Formula; Symmetry; Functional; Result
LiMgAlAs2; P-4m2; DFT (r2SCAN); average volume per atom 20.8 Å³ per atom
LiMn₂O₂(PO₄); P1̄, #2; r2SCAN+U; energetic preference for ferromagnetism over the lowest-lying alternative ordering -55 meV per magnetic atom
Pb₂PtO₆; Pmn2₁, #31; DFT (r2SCAN); computed minimum direct band gap 0.87 eV
Ag₂NiF₆; C2/m, #12; r2SCAN+U; enthalpy of formation -1.59 eV/atom
quadruple perovskite YCu₃Fe₄O₁₂; Im3̄, #204; DFT (r2SCAN); enthalpy of formation -1.58 eV/atom
Cr₂RhS₄; Fd3̄m, #227; DFT (r2SCAN); average volume per atom 17.6 Å³ per atom
NiVF8; P-1; r2SCAN+U; "density 3.15 g cm⁻³; decomposition energy ΔEd (compound minus competing phases) 13 meV atom⁻¹"
MgVICl₃; P3m1, #156; r2SCAN linear response; Curie-Weiss temperature from linear response -228 K